Relaxed structures from a DFT study of these cases:
- an N vacancy with added H near the interface of SiO2 on GaN(1-100)
- an N vacancy near the interface of SiO2 on GaN(1-100)

They can include metastable forms and reference structures, such as a clean host or a free molecule. Learned potentials proposed many of the starting structures, and made any amorphous part.

A periodic cell (Ga80H5N79O70Si35, charge -1, net moment 1 μB), relaxed in r2SCAN:
269
Lattice="12.7344 0 0 0 10.3688 0 -0.7418 0.9081 25.2844" pbc="T T T"
N 10.87 4.719 0.41
Ga 10.889 2.745 0.582
N 4.558 4.866 0.621
Ga 10.916 7.95 0.63
Ga 1.379 8.063 0.604
N 10.836 9.905 0.628
N 1.452 10.053 0.581
Ga 1.389 2.816 0.669
N 7.689 4.636 0.684
N 1.38 4.769 0.654
Ga 7.719 8.038 0.663
Ga 4.579 2.909 0.793
Ga 4.534 8.085 0.785
N 4.609 10.041 0.804
Ga 7.717 2.724 0.934
N 7.683 10.007 0.878
Ga 12.506 0.259 1.482
Ga 9.315 5.385 1.539
Ga 12.466 5.443 1.464
N 12.497 2.209 1.556
Ga 2.951 5.503 1.589
Ga 6.151 5.452 1.649
N 9.318 7.333 1.592
N 12.53 7.396 1.566
Ga 9.329 0.233 1.705
Ga 2.974 0.307 1.678
N 9.389 2.178 1.71
N 2.967 2.258 1.666
N 2.91 7.445 1.655
N 6.144 7.395 1.656
Ga 6.135 0.292 1.819
N 6.097 2.231 1.819
N 12.487 4.809 3.334
Ga 12.495 2.848 3.404
N 2.956 4.834 3.421
N 9.323 4.798 3.403
Ga 9.32 7.995 3.435
Ga 12.512 8.031 3.405
N 12.511 9.996 3.352
Ga 9.353 2.847 3.511
Ga 2.951 2.88 3.494
N 6.134 4.825 3.481
Ga 6.14 8.026 3.497
Ga 2.93 8.05 3.486
N 2.954 10.008 3.479
N 9.327 9.953 3.501
Ga 6.133 2.877 3.6
N 6.132 9.975 3.586
Ga 10.923 5.444 4.332
Ga 1.336 5.455 4.332
N 10.925 7.392 4.335
Ga 1.338 0.275 4.355
Ga 4.527 0.276 4.447
Ga 7.749 0.255 4.442
Ga 10.941 0.251 4.358
N 1.341 2.231 4.363
N 4.521 2.229 4.446
N 7.758 2.214 4.437
N 10.944 2.207 4.392
Ga 7.747 5.448 4.389
Ga 4.53 5.468 4.399
N 1.342 7.405 4.374
N 4.531 7.413 4.395
N 7.735 7.392 4.39
Ga 1.349 2.865 6.212
Ga 10.921 2.86 6.226
N 1.35 4.818 6.176
N 4.543 4.82 6.229
N 7.737 4.812 6.224
N 10.91 4.812 6.177
Ga 1.361 8.041 6.217
Ga 4.54 8.044 6.244
Ga 7.718 8.038 6.235
Ga 10.909 8.036 6.178
N 1.355 10.001 6.186
N 10.921 9.993 6.188
Ga 4.537 2.868 6.274
Ga 7.747 2.86 6.272
N 4.536 9.996 6.254
N 7.732 9.991 6.256
Ga 2.937 0.267 7.149
Ga 9.339 0.269 7.14
Ga 12.505 0.269 7.12
N 2.933 2.222 7.138
N 12.502 2.223 7.135
Ga 2.936 5.461 7.141
Ga 12.495 5.454 7.129
N 2.955 7.411 7.144
N 9.319 7.401 7.095
N 12.491 7.401 7.081
Ga 6.132 0.263 7.169
N 6.145 2.222 7.163
N 9.342 2.224 7.174
Ga 6.142 5.455 7.162
Ga 9.336 5.451 7.151
N 6.125 7.406 7.168
Ga -0.247 8.04 8.918
Ga 9.313 8.051 8.932
N -0.236 10.002 8.934
Ga -0.239 2.873 8.973
Ga 2.947 2.86 8.976
Ga 6.148 2.866 9.004
Ga 9.333 2.868 9.027
N -0.244 4.815 8.963
N 2.943 4.811 8.968
N 6.148 4.82 8.998
N 9.334 4.811 8.991
Ga 2.956 8.049 9.015
Ga 6.109 8.035 9.035
N 2.95 10.001 8.967
N 6.131 9.988 8.987
N 9.327 10.012 8.962
N 1.346 7.402 9.788
N 10.88 7.387 9.782
N 1.348 2.222 9.863
N 4.552 2.196 9.87
Ga 7.753 5.439 9.939
Ga 1.344 5.478 9.905
Ga 4.529 5.46 9.91
Ga 10.922 5.451 9.949
N 7.741 7.392 9.864
Ga 1.353 10.623 9.888
Ga 4.533 10.599 9.925
Ga 7.727 10.648 9.883
Ga 10.931 10.659 9.876
N 7.731 2.237 9.951
N 10.929 2.253 9.952
N 4.521 7.411 10.014
Ga 11.086 8.025 11.63
Ga 1.361 2.913 11.664
Ga 4.539 2.86 11.673
N 4.543 4.807 11.709
Ga 1.001 7.978 11.69
Ga 7.826 8.057 11.667
N 1.364 9.935 11.664
N 4.537 9.951 11.742
N 7.733 10.008 11.687
N 10.915 10.008 11.665
Ga 7.723 2.873 11.813
Ga 10.98 2.901 11.812
N 7.794 4.814 11.796
N 1.322 4.885 11.751
N 10.972 4.861 11.843
Ga 4.573 8.006 11.947
N 2.939 2.193 12.517
N 9.426 7.467 12.621
Ga 9.344 10.621 12.582
N -0.153 2.09 12.661
N 6.104 2.164 12.724
N 9.351 2.197 12.652
Ga 6.143 5.42 12.662
Ga 2.953 5.483 12.736
N 6.326 7.364 12.669
Ga -0.217 10.387 12.659
Ga 2.916 10.532 12.688
Ga 6.132 10.559 12.672
Ga 9.372 5.493 12.797
Ga -0.193 5.795 12.794
N 3.436 7.241 13.333
H 9.346 2.475 13.636
O -0.111 9.038 13.989
Si 2.907 2.81 14.152
O 2.713 4.385 14.171
O 5.974 4.449 14.196
Si 9.368 8.207 14.242
O 6.177 9.582 14.216
O 9.399 9.806 14.189
H 2.84 10.206 14.17
Si 0.108 2.495 14.306
Si 5.783 2.871 14.319
Si 6.497 8.012 14.313
O -0.185 4.113 14.472
Si 12.188 7.564 14.527
O 9.325 5.049 14.586
O 4.305 2.376 14.818
O 1.589 2.142 14.851
O 7.975 7.697 14.9
Si 3.869 7.38 15.003
O 10.63 7.627 15.046
O 11.784 1.593 15.122
H 0.327 4.574 15.152
O 5.479 7.132 15.199
O 6.718 2.22 15.437
O 3.769 8.852 15.761
O 0.176 7.055 15.895
O 3.09 6.341 15.995
Si 9.321 4.646 16.136
O 10.218 3.297 16.27
Si 11.285 2.158 16.552
O 7.876 4.171 16.688
Si 7.227 2.715 16.882
O 8.16 1.462 17.237
O -0.174 2.822 17.294
O 9.839 5.685 17.275
Si 3.976 9.139 17.339
O 10.713 0.933 17.422
Si 0.195 7.457 17.463
O 0.518 9.045 17.511
Si 2.936 6.378 17.608
O 2.872 10.282 17.693
O 5.364 9.623 18.047
O 6.185 2.897 18.095
O 1.38 6.515 18.057
O 3.708 7.717 18.099
Si 9.317 1.053 18.237
O 3.562 5.067 18.325
O 11.588 7.222 18.324
Si 1.473 9.957 18.432
Si 10.197 6.462 18.642
Si 0.394 2.499 18.775
O 0.748 0.938 18.89
O 8.986 10.025 18.893
O 1.672 3.411 18.986
O 8.998 7.47 19.069
O 9.472 2.268 19.302
Si 3.103 3.95 19.411
O 4.122 2.71 19.536
Si 5.719 2.487 19.579
O 1.818 9.056 19.707
Si 5.673 9.785 19.651
O 6.084 0.959 19.922
O 12.021 2.89 19.872
Si 8.576 8.815 19.853
O 10.436 5.546 19.979
O 6.962 8.877 20.092
Si 10.614 2.364 20.451
O 4.339 9.479 20.549
O 6.403 3.372 20.763
Si 2.91 8.737 20.834
O 10.846 0.852 20.937
O 3.016 4.595 20.888
O 3.231 7.169 20.882
O 8.137 5.306 21.162
O 5.402 5.747 21.199
O 9.453 8.983 21.227
Si 9.736 5.034 21.352
O 10.067 3.449 21.512
Si 6.654 4.763 21.541
Si 3.804 5.834 21.532
O 12.073 8.963 21.781
Si 10.709 9.858 21.798
O 2.08 9.12 22.161
O 10.323 5.727 22.727
Si 0.596 9.282 22.791
O 3.439 5.803 23.119
O 0.318 10.873 23.095
O 6.662 4.689 23.165
O 10.519 10.415 23.3
O 2.623 0.926 23.82
O 8.203 11.068 23.797
O 8.247 6.617 23.923
O 5.42 11.113 23.862
Si 9.852 6.468 24.101
O 5.606 6.839 24.098
Si 1.085 1.306 24.244
Si 6.873 5.872 24.24
O 0.543 8.43 24.158
Si 9.739 1.045 24.268
O 10.092 2.609 24.349
O 0.766 2.868 24.346
O 10.42 7.931 24.345
Si 4.017 6.648 24.359
H 7.018 8.757 24.437
Si 6.855 1.198 24.525
Si 4.022 1.336 24.483
O 4.069 2.932 24.529
O 3.464 8.132 24.498
O 6.96 2.769 24.651
H 0.67 6.024 24.976

A periodic cell (Ga80H5N79O70Si35, charge -1, net moment 1 μB), relaxed in r2SCAN:
269
Lattice="12.7344 0 0 0 10.3688 0 -0.7418 0.9081 25.2844" pbc="T T T"
N 10.877 4.723 0.403
Ga 10.895 2.749 0.576
N 4.565 4.872 0.63
Ga 10.922 7.954 0.624
Ga 1.383 8.068 0.607
N 10.842 9.91 0.624
N 1.459 10.058 0.58
Ga 1.394 2.821 0.665
N 7.695 4.64 0.683
N 1.386 4.774 0.653
Ga 7.723 8.042 0.656
Ga 4.585 2.915 0.791
Ga 4.54 8.093 0.788
N 4.615 10.047 0.8
Ga 7.722 2.727 0.927
N 7.689 10.011 0.872
Ga 12.511 0.263 1.477
Ga 9.322 5.388 1.533
Ga 12.47 5.447 1.458
N 12.503 2.213 1.552
Ga 2.955 5.508 1.59
N 9.322 7.336 1.584
N 12.534 7.399 1.564
Ga 9.335 0.237 1.699
Ga 2.98 0.312 1.675
N 9.395 2.181 1.704
N 2.973 2.262 1.662
Ga 6.159 5.457 1.652
N 2.915 7.45 1.655
N 6.151 7.399 1.653
Ga 6.142 0.296 1.814
N 6.104 2.234 1.815
N 12.491 4.811 3.329
N 12.515 9.997 3.347
Ga 12.499 2.849 3.399
N 2.959 4.836 3.421
N 9.327 4.799 3.397
Ga 9.322 7.997 3.426
Ga 12.514 8.032 3.4
Ga 9.357 2.848 3.504
Ga 2.955 2.882 3.49
N 6.138 4.827 3.481
Ga 6.144 8.029 3.492
Ga 2.934 8.053 3.484
N 2.958 10.011 3.475
N 9.33 9.954 3.494
Ga 6.137 2.879 3.595
N 6.135 9.977 3.58
Ga 1.341 0.277 4.349
Ga 10.927 5.444 4.327
Ga 1.338 5.456 4.329
N 10.926 7.392 4.325
Ga 4.531 0.277 4.441
Ga 7.753 0.256 4.434
Ga 10.943 0.252 4.35
N 1.345 2.232 4.356
N 4.526 2.231 4.441
N 7.762 2.215 4.431
N 10.947 2.207 4.384
Ga 7.752 5.448 4.384
Ga 4.533 5.469 4.396
N 1.345 7.406 4.368
N 4.535 7.414 4.391
N 7.738 7.392 4.382
Ga 1.351 2.864 6.205
Ga 10.922 2.857 6.218
N 1.351 4.817 6.173
N 4.544 4.82 6.227
N 7.74 4.81 6.219
N 10.912 4.809 6.171
Ga 1.361 8.04 6.21
Ga 4.541 8.044 6.239
Ga 7.72 8.036 6.225
Ga 10.906 8.034 6.165
N 1.358 9.999 6.179
N 4.54 9.995 6.247
N 7.732 9.989 6.248
N 10.92 9.99 6.178
Ga 4.54 2.868 6.267
Ga 7.75 2.858 6.264
Ga 2.939 0.266 7.139
Ga 9.339 0.266 7.132
Ga 12.504 0.267 7.109
N 2.937 2.221 7.13
N 12.503 2.22 7.123
Ga 9.34 5.447 7.147
Ga 2.934 5.461 7.139
Ga 12.495 5.45 7.126
N 2.957 7.41 7.139
N 9.318 7.396 7.084
N 12.489 7.395 7.061
Ga 6.135 0.262 7.161
N 6.148 2.22 7.157
N 9.341 2.22 7.165
Ga 6.145 5.451 7.154
N 6.127 7.403 7.161
Ga -0.261 8.031 8.893
Ga 9.312 8.043 8.92
N -0.238 9.994 8.919
Ga -0.243 2.868 8.961
Ga 2.949 2.863 8.964
Ga 6.153 2.861 8.997
Ga 9.334 2.862 9.018
N -0.245 4.808 8.96
N 2.942 4.813 8.969
N 6.151 4.816 8.991
N 9.336 4.804 8.985
Ga 2.945 8.048 9.008
Ga 6.117 8.035 9.019
N 2.953 9.997 8.956
N 6.132 9.986 8.981
N 9.323 10.003 8.951
N 1.351 2.223 9.839
N 1.332 7.387 9.758
N 10.873 7.373 9.763
N 4.554 2.198 9.866
N 7.731 2.229 9.948
N 10.925 2.244 9.931
Ga 7.76 5.43 9.93
Ga 1.332 5.467 9.915
Ga 4.533 5.457 9.892
N 7.74 7.385 9.858
Ga 1.35 10.627 9.867
Ga 4.533 10.602 9.91
Ga 7.731 10.64 9.88
Ga 10.929 10.654 9.865
Ga 10.927 5.44 9.96
N 4.522 7.409 10.004
Ga 1.351 2.882 11.649
Ga 0.897 7.998 11.616
Ga 11.118 8.032 11.6
N 1.369 9.951 11.638
N 10.908 10.009 11.65
Ga 4.542 2.854 11.671
N 4.558 4.819 11.699
Ga 7.854 8.044 11.657
N 4.541 9.953 11.736
N 7.733 9.993 11.687
Ga 7.731 2.86 11.81
Ga 10.983 2.877 11.802
N 7.802 4.802 11.787
N 10.966 4.832 11.833
N 1.323 4.867 11.761
Ga 4.634 8.029 11.894
N 2.943 2.201 12.513
N -0.154 2.049 12.612
N 9.348 2.183 12.648
N 9.461 7.45 12.601
Ga -0.215 10.405 12.643
Ga 9.352 10.613 12.579
N 6.102 2.157 12.723
Ga 2.959 5.413 12.69
Ga 6.171 5.389 12.656
N 6.322 7.345 12.658
Ga 2.902 10.557 12.663
Ga 6.141 10.558 12.671
Ga 9.391 5.469 12.793
Ga -0.212 5.519 13.032
H 2.543 7.733 13.337
N 3.454 7.26 13.429
H 9.358 2.468 13.63
O -0.095 9.044 13.961
H 2.844 10.148 14.133
Si 0.055 2.605 14.249
Si 2.895 2.824 14.159
O 2.834 4.412 14.179
O 5.96 4.429 14.191
Si 9.409 8.188 14.221
O 6.173 9.557 14.208
O 9.416 9.787 14.18
Si 5.765 2.851 14.326
O -0.279 4.151 14.311
Si 6.533 7.998 14.295
Si 12.234 7.563 14.511
O 9.3 5.03 14.581
O 1.545 2.202 14.799
O 4.289 2.339 14.814
O 8.007 7.679 14.868
O 10.668 7.602 15.022
O 11.773 1.65 15.086
O 5.543 7.077 15.187
Si 3.958 7.358 15.152
O 6.699 2.199 15.443
O 3.852 8.843 15.831
O 0.25 7.165 15.894
Si 9.32 4.642 16.136
O 3.151 6.323 16.084
O 10.239 3.323 16.33
Si 11.317 2.176 16.538
O 7.87 4.151 16.676
Si 7.233 2.693 16.88
O 8.177 1.443 17.215
O -0.133 2.788 17.302
O 9.789 5.717 17.262
O 10.735 0.939 17.398
Si 3.988 9.16 17.419
Si 0.197 7.495 17.47
O 0.495 9.086 17.582
Si 2.934 6.391 17.697
O 2.867 10.292 17.718
O 6.199 2.859 18.104
O 1.376 6.557 18.092
O 5.373 9.649 18.113
Si 9.343 1.052 18.214
O 3.719 7.734 18.164
O 11.576 7.223 18.293
O 3.568 5.091 18.413
Si 1.474 9.981 18.487
Si 10.186 6.471 18.627
Si 0.399 2.513 18.796
O 9.007 10.029 18.887
O 0.776 0.962 18.975
O 1.669 3.435 19.025
O 8.996 7.48 19.074
O 9.474 2.264 19.287
O 4.128 2.701 19.544
Si 3.105 3.94 19.462
Si 5.727 2.487 19.596
O 1.848 9.07 19.744
Si 5.692 9.794 19.718
O 12.01 2.921 19.871
Si 8.598 8.829 19.859
O 6.088 0.969 19.99
O 10.432 5.554 19.964
O 6.989 8.892 20.129
Si 10.607 2.378 20.442
O 4.366 9.455 20.612
O 6.406 3.398 20.759
O 10.857 0.871 20.941
O 3.035 4.559 20.95
O 3.209 7.148 20.899
Si 2.926 8.726 20.873
O 8.135 5.337 21.159
O 5.4 5.767 21.216
O 9.478 8.993 21.228
Si 9.733 5.048 21.339
O 10.044 3.46 21.499
Si 6.658 4.785 21.543
Si 3.804 5.826 21.559
O 12.09 8.974 21.777
Si 10.729 9.874 21.796
O 2.096 9.11 22.197
O 10.324 5.736 22.716
Si 0.602 9.282 22.801
O 3.439 5.804 23.144
O 0.328 10.875 23.097
O 6.672 4.698 23.166
O 10.533 10.421 23.301
O 2.631 0.936 23.817
O 8.212 11.071 23.791
O 8.252 6.627 23.925
O 5.426 11.118 23.856
Si 9.858 6.475 24.093
O 5.611 6.847 24.104
Si 1.093 1.312 24.242
Si 6.88 5.881 24.241
O 0.536 8.429 24.166
Si 9.747 1.05 24.264
O 10.099 2.614 24.343
O 0.771 2.874 24.343
O 10.428 7.936 24.34
Si 4.024 6.656 24.373
H 7.018 8.766 24.43
Si 6.863 1.202 24.518
Si 4.03 1.343 24.48
O 4.08 2.939 24.527
O 3.47 8.139 24.503
O 6.969 2.773 24.644
H 0.678 6.03 24.974

A periodic cell (Ga80H5N79O70Si35, charge -1, net moment 1 μB), relaxed in r2SCAN:
269
Lattice="12.7344 0 0 0 10.3688 0 -0.7418 0.9081 25.2844" pbc="T T T"
N 10.883 4.716 0.394
Ga 10.898 2.742 0.578
N 4.568 4.863 0.627
Ga 10.925 7.947 0.627
Ga 1.387 8.06 0.606
N 10.844 9.902 0.623
N 1.46 10.05 0.583
Ga 1.397 2.812 0.671
N 7.701 4.633 0.685
N 1.39 4.766 0.655
Ga 7.727 8.034 0.665
Ga 4.587 2.905 0.795
Ga 4.542 8.083 0.79
N 4.617 10.038 0.805
Ga 7.725 2.72 0.933
N 7.69 10.003 0.878
Ga 12.513 0.255 1.483
Ga 9.327 5.381 1.536
Ga 12.474 5.439 1.461
N 12.504 2.205 1.555
Ga 2.959 5.5 1.594
N 9.328 7.329 1.591
N 12.537 7.392 1.564
Ga 9.337 0.229 1.705
Ga 2.981 0.303 1.681
N 9.398 2.174 1.707
N 2.975 2.254 1.667
Ga 6.161 5.449 1.655
N 2.917 7.442 1.657
N 6.153 7.391 1.658
Ga 6.142 0.288 1.821
N 6.106 2.227 1.819
N 12.492 4.803 3.331
Ga 12.5 2.842 3.404
N 2.961 4.828 3.423
N 9.331 4.792 3.4
Ga 9.327 7.99 3.436
Ga 12.517 8.024 3.405
N 12.516 9.99 3.352
Ga 9.359 2.841 3.51
Ga 2.957 2.874 3.496
N 6.14 4.819 3.484
Ga 2.936 8.045 3.49
Ga 6.146 8.021 3.501
N 9.333 9.948 3.5
N 2.96 10.002 3.481
Ga 6.139 2.872 3.601
N 6.136 9.97 3.587
Ga 1.341 5.448 4.334
Ga 10.93 5.438 4.334
N 10.931 7.386 4.336
Ga 7.754 0.249 4.442
Ga 10.946 0.244 4.359
Ga 1.343 0.268 4.357
N 1.346 2.224 4.361
N 4.527 2.223 4.446
N 7.764 2.208 4.435
N 10.949 2.2 4.39
Ga 7.754 5.442 4.389
Ga 4.535 5.462 4.402
N 1.347 7.399 4.375
N 4.536 7.407 4.398
N 7.742 7.386 4.39
Ga 4.532 0.269 4.45
Ga 1.352 2.856 6.212
Ga 10.924 2.851 6.226
N 1.352 4.809 6.176
N 4.545 4.812 6.231
N 7.742 4.804 6.223
N 10.914 4.803 6.177
Ga 1.363 8.033 6.221
Ga 4.542 8.036 6.25
Ga 7.722 8.03 6.237
Ga 10.913 8.028 6.181
N 1.359 9.992 6.187
N 10.924 9.984 6.188
Ga 4.54 2.861 6.274
Ga 7.75 2.852 6.27
N 4.539 9.988 6.257
N 7.734 9.983 6.255
Ga 9.34 0.26 7.139
Ga 12.509 0.259 7.123
N 2.938 2.213 7.135
N 12.505 2.212 7.13
Ga 12.499 5.444 7.133
Ga 2.935 5.452 7.147
N 2.957 7.402 7.149
N 9.323 7.392 7.097
N 12.495 7.39 7.085
Ga 2.939 0.258 7.153
N 6.149 2.214 7.163
N 9.342 2.215 7.17
Ga 6.146 5.447 7.161
Ga 9.34 5.443 7.152
N 6.13 7.399 7.171
Ga 6.135 10.624 7.171
Ga -0.245 8.025 8.925
Ga 9.319 8.04 8.936
N -0.233 9.987 8.934
Ga -0.238 2.86 8.969
Ga 2.949 2.852 8.973
Ga 6.148 2.857 9.004
Ga 9.331 2.859 9.024
N -0.243 4.802 8.966
N 2.94 4.803 8.972
N 6.151 4.811 8.995
N 9.335 4.802 8.992
Ga 2.952 8.037 9.024
Ga 6.11 8.028 9.037
N 2.951 9.988 8.97
N 6.132 9.98 8.991
N 9.323 10 8.959
N 1.352 2.206 9.848
N 1.345 7.385 9.801
N 10.88 7.375 9.79
N 4.553 2.188 9.87
N 10.924 2.239 9.934
Ga 7.755 5.428 9.937
Ga 1.337 5.461 9.925
Ga 4.529 5.453 9.905
N 7.745 7.382 9.87
Ga 1.354 10.608 9.896
Ga 4.531 10.593 9.929
Ga 7.728 10.639 9.884
Ga 10.929 10.647 9.869
N 7.729 2.229 9.955
Ga 10.928 5.441 9.956
N 4.524 7.405 10.015
Ga 11.133 8.02 11.635
Ga 1.362 2.882 11.653
Ga 4.531 2.857 11.675
N 4.547 4.805 11.699
Ga 0.964 7.957 11.701
Ga 7.825 8.049 11.664
N 1.367 9.922 11.673
N 4.536 9.947 11.748
N 7.733 9.998 11.695
N 10.906 10.002 11.655
Ga 7.715 2.864 11.817
Ga 10.981 2.876 11.797
N 7.789 4.807 11.8
N 10.959 4.837 11.834
N 1.324 4.859 11.764
Ga 4.566 8.005 11.944
N 2.94 2.188 12.516
N -0.16 2.051 12.611
N 9.344 2.188 12.648
N 9.443 7.45 12.64
Ga -0.22 10.407 12.641
Ga 9.351 10.621 12.566
N 6.098 2.161 12.733
Ga 6.134 5.412 12.66
Ga 2.954 5.483 12.728
N 6.329 7.357 12.675
Ga 2.907 10.535 12.694
Ga 6.126 10.559 12.674
Ga 9.376 5.462 12.778
Ga -0.197 5.504 12.983
N 3.442 7.245 13.333
H 9.36 2.461 13.632
O -0.238 9.064 14.017
Si 0.048 2.622 14.241
Si 2.885 2.821 14.154
O 2.802 4.402 14.168
O 5.971 4.447 14.199
Si 9.307 8.216 14.203
O 6.193 9.58 14.222
O 9.429 9.795 14.185
H 2.827 10.209 14.178
Si 5.756 2.871 14.327
O -0.289 4.17 14.301
Si 6.476 8.005 14.314
Si 12.296 7.527 14.46
O 9.367 5.064 14.597
O 1.528 2.202 14.798
O 4.285 2.354 14.821
O 7.962 7.691 14.917
Si 3.86 7.386 15.002
O 11.731 1.693 15.075
O 10.581 7.629 15.134
O 5.47 7.129 15.211
O 6.707 2.251 15.452
O 3.774 8.862 15.762
H 10.363 6.988 15.858
O 0.128 7.131 15.923
O 3.065 6.365 15.996
Si 9.35 4.652 16.14
O 10.302 3.39 16.434
Si 11.347 2.191 16.553
O 7.917 4.189 16.711
Si 7.247 2.731 16.884
O 9.849 5.875 17.142
O 8.199 1.481 17.198
O -0.066 2.751 17.282
Si 3.985 9.147 17.34
O 10.747 0.961 17.411
Si 0.208 7.512 17.488
O 0.516 9.1 17.544
Si 2.931 6.394 17.608
O 2.888 10.293 17.708
O 5.375 9.632 18.048
O 6.23 2.914 18.112
O 1.38 6.559 18.071
O 3.723 7.723 18.098
Si 9.345 1.065 18.211
O 3.556 5.084 18.325
O 11.585 7.27 18.334
Si 1.499 9.98 18.47
Si 10.195 6.505 18.629
Si 0.427 2.5 18.793
O 9.005 10.025 18.846
O 0.806 0.952 18.993
O 1.671 3.445 19.042
O 8.988 7.485 19.065
O 9.457 2.255 19.308
Si 3.119 3.965 19.417
O 4.134 2.718 19.505
Si 5.729 2.499 19.582
O 1.842 9.035 19.712
Si 5.679 9.799 19.652
O 12.004 2.913 19.83
Si 8.585 8.846 19.841
O 6.089 0.971 19.925
O 10.407 5.521 19.912
O 6.977 8.903 20.091
Si 10.618 2.37 20.436
O 4.354 9.484 20.557
O 6.395 3.382 20.775
Si 2.929 8.737 20.847
O 10.878 0.866 20.931
O 3.067 4.591 20.901
O 3.247 7.17 20.898
O 8.141 5.313 21.148
O 5.427 5.775 21.212
O 9.473 9.008 21.204
Si 9.738 5.04 21.326
O 10.078 3.461 21.497
Si 6.664 4.772 21.547
Si 3.83 5.841 21.547
O 12.087 8.968 21.776
Si 10.73 9.873 21.79
O 2.094 9.127 22.168
O 10.329 5.753 22.688
Si 0.607 9.284 22.794
O 3.454 5.799 23.13
O 0.325 10.874 23.098
O 6.681 4.689 23.168
O 10.525 10.421 23.29
O 2.629 0.926 23.822
O 8.209 11.064 23.796
O 8.258 6.615 23.916
O 5.425 11.109 23.862
Si 9.864 6.471 24.085
O 5.617 6.838 24.102
Si 1.092 1.305 24.247
Si 6.885 5.873 24.244
O 0.552 8.429 24.157
Si 9.745 1.044 24.265
O 10.096 2.609 24.343
O 0.772 2.867 24.347
O 10.43 7.934 24.337
Si 4.029 6.646 24.369
H 7.027 8.753 24.439
Si 6.861 1.194 24.525
Si 4.029 1.334 24.486
O 4.077 2.93 24.53
O 3.475 8.13 24.502
O 6.966 2.765 24.649
H 0.682 6.02 24.976
